Computed values

| Formula | Case | Method | Remark | Result |
|---|---|---|---|---|
| rutile stannic oxide | neutral V(O) defect, neutral charge state | DFT-r2SCAN | this method missed its lab check | formation energy relative to ½ O₂(g) 4.53 eV |
| garnet Y₃Al₅O₁₂ | neutral V(O) defect, neutral charge state | DFT-HSE06 | this method missed its lab check | formation energy relative to ½ O₂(g) 6.65 eV |
| Al2O3 | neutral O vacancy (on the site with bonds of Al 1.75, Al 1.87, Al 1.87 Å), θ-phase, charge 0 | RPA+ on r²SCAN's orbitals | this method missed its lab check | formation energy relative to ½ O₂(g) 7.09 eV |
| rock salt lithium bromide | Schottky-type pair of vacancies | DFT-HSE06 | - | formation energy at infinite separation (fully ionized defects) 1.06 eV |
| fluorite-type barium fluoride | neutral V(F) defect, neutral charge state, unpaired electrons: 1 | CCSD(T) embedded in RPA+ | not checked against measurements | formation energy relative to ½ F₂(g) 6.89 eV |
| rock salt NaCl | Schottky-type pair of vacancies | DFT-r2SCAN | - | formation energy at infinite separation (fully ionized defects) 2.27 eV |
| GeO2 | neutral O vacancy, rutile, charge 0 | DFT-HSE06 | this method missed its lab check | formation energy relative to ½ O₂(g) 4.91 eV |
| rock salt lithium chloride | Schottky-type pair of vacancies | DFT-HSE06 | - | formation energy at infinite separation (fully ionized defects) 1.25 eV |